DFT results

- baddeleyite-type HfO2, phosphorus at the hafnium position (P_Hf), net charge +1, off-centre P in the optimised geometry: GGA-PBEsol interatomic distance between P and the 5th nearest of the oxygen atoms neighboring it or its starting position 2.86 Å, P–O stretching force constant for the 5th nearest O among the neighbors of P and of its initial site -1.8 eV/Å², interatomic distance between P and the 6th nearest of the oxygen atoms neighboring it or its starting position 2.94 Å, P–O stretching force constant for the 6th nearest O among the neighbors of P and of its initial site -1.9 eV/Å², interatomic distance between P and the 7th nearest of the oxygen atoms neighboring it or its starting position 2.96 Å, P–O stretching force constant for the 7th nearest O among the neighbors of P and of its initial site -1.2 eV/Å²
- α-cristobalite SiO2(101) with 4.9 Si-H per nm², etch step (*O)3SiH + HF(g) + HF(g) → (*O)3SiF + HF(g) + H2(g) (HF replacing H, with a second HF as the proton's relay), 1.63 nm² cell: HSE06-D3(BJ)//r2SCAN+rVV10 calculated pre-reaction bandgap of the thin slab with surface states 8.43 eV, pre-reaction highest occupied energy level of the slab with respect to vacuum -8.94 eV, vacuum-referenced lowest unoccupied eigenvalue of the slab prior to the step -0.51 eV, calculated thin-slab band gap including surface states at the transition state 7.93 eV, calculated thin-slab E_gap incl. surface states after reaction and desorption of any volatile product 8.49 eV, slab HOMO energy vs. vacuum after reaction, with any gas-phase product removed -9.12 eV
- Al0.75Sc0.25N in the flat-layer P6_3/mmc-type hexagonal structure (planarity imposed), 8.33% of cation sites occupied by La, Al32Sc12La4N48 SQS supercell, one configuration, coherent with wurtzite (0001) at +1% biaxial strain: r2SCAN+rVV10 (remark: not checked against measurements) energy above the wurtzite film 281.7 meV per formula unit
- gaseous NiHI, name: hydridoiodonickel: r2SCAN-D4//ωB97X-D3(BJ) (remark: not checked against measurements; probably a little low, as the bonds to iodine come out too short) negative-ion vertical detachment energy 2.69 eV
- cubic Mo in Im-3m, No. 229, free-standing 0.95 nm thick (100) film, 6 monolayers: r²SCAN relaxed interlayer distance between layers 1 and 2 from the top 1.361 Å, relaxed interlayer distance between layers 2 and 3 from the top 1.667 Å, relaxed interlayer distance between layers 3 and 4 from the top 1.495 Å
- Si occupying the Ni sublattice at the Σ9 (221)[1-10] symmetric tilt boundary of CsCl-structured NiAl, with 1.35 solute atoms per square nanometre: PBEsol + Landauer transport (remark: the same calculation in r2SCAN missed its lab check on pure metals' clean boundaries; a lower structure may exist; may not be converged) additional specific resistance due to the solute -0.070 fΩ m², resistance-area product 0.988 fΩ m², average reflection probability R 51.2 %, Landauer conductance per unit area 0.5187 ×10¹⁵ S/m²
- amorphous InZnO_x (In/Zn = 1/3), H atom (neighbours Zn at 1.73 Å (which has 4 O), Zn at 2.13 Å (5 O); nearest O at 2.12 and 2.66 Å) with the most spin in its sphere at interstitial H (charge 0; as H on metal; nearest metals Zn at 1.7 Å, Zn at 2.1 Å, Zn at 2.8 Å, Zn at 3.0 Å and Zn at 3.1 Å): r²SCAN (remark: a learned potential made the glass; the structure isn't a minimum in HSE06; this form is never the stable one in HSE06) s contribution to the local spin moment in the PAW sphere 0.227 electrons
- solid W(C11H19N2)2(NtBu)2 (C11H19N2 has SMILES CC(C)(C)c1cc(C(C)(C)C)[n-]n1), molecular solid, P21/c, 4 f.u. per primitive cell: PBE0-D4//rev-vdW-DF2 (remark: the same calculation in rev-vdW-DF2 missed its lab check on differences between like compounds) vibrationless sublimation energy Δ_subE at 0 K 125.4 kJ/mol, enthalpy of sublimation at 298 K, estimated as the static sublimation energy minus 2RT 120.5 kJ/mol, D4 dispersion correction to the static sublimation energy 154.5 kJ/mol
- gaseous Ta(NMe2): PBE0-D3(BJ) energy of the quintet relative to the triplet 12.9 kJ/mol, ΔE(BS singlet − triplet) 30.2 kJ/mol
- reaction [WO2(OH)2(H2O)2] + H2O2 ⇌ [WO(O2)(OH)2(H2O)2] + H2O in aqueous solution, ligand, in any protonation state: peroxide: ωB97M-V/C-PCM//B3LYP-D4 with no outer waters (remark: not checked against measurements, and ωB97M-V/SMD's mean absolute error on binding constants is 8.1 log units) base-10 logarithm of the equilibrium constant at 25 °C 4.2
- bare Ir(111), surface Ir atom (bonded to 9 Ir, and to F of the adsorbate; level with the adsorbate-free surface's top heavy atom; one of 2 alike) beside reacted XeF2 (split into Xe (on Ir) and 2 × F (on Ir)), coverage 0.98 per nm²: r2SCAN ΔSCF on r2SCAN+rVV10 geometries (remark: its lab check passed, but had no case like this; other products may be lower) binding energy of the Ir 4f7/2 photoemission line (zero at the Fermi level, calibrated using one measured line) 60.91 eV, Ir 4f7/2 binding energy shift relative to the substrate peak 0.10 eV, Ir 4f7/2 CLS in the initial-state approximation, relative to the substrate peak 0.10 eV, final-state component of the Ir 4f7/2 CLS (referenced to the substrate line) 0.00 eV
- substitutional H on an O site (H_O) in low-density amorphous InGaZnO4 (4.75 g/cm³), q = 0, H–In = 1.76 and 2.37 Å, nearest O at 2.40 Å from H: r²SCAN (remark: a learned potential made the glass) QTAIM charge of H -0.40 e